Calculated properties

When Na on Cd's site next to a vacancy of Cd in zinc-blende CdTe (space group F-43m) (charge -1, atom: Cd with 3 Te at 2.76 to 2.78 Å, 5.1 Å from the defect) is calculated with r²SCAN ΔSCF (remark: such values missed their lab check, which had only other elements), the core-level Cd 3d binding-energy shift (relative to the perfect crystal) is 0.36 eV, the initial-state part of the Cd 3d shift (relative to the perfect crystal) is 0.29 eV and the final-state (screening) part of the Cd 3d shift (relative to the perfect crystal) is 0.07 eV.
When an O substitutional on N next to a Cd substitutional on Ga in GaN (charge 0, atom: Cd with 3 N at 2.16 Å and 1 O at 2.28 Å, part of the defect) is calculated with PBEsol ΔSCF on r²SCAN geometries (remark: such values missed their lab check, which had only other elements), the core-level Cd 3d binding-energy shift (relative to Cd on Ga's site at charge -1) is 0.78 eV.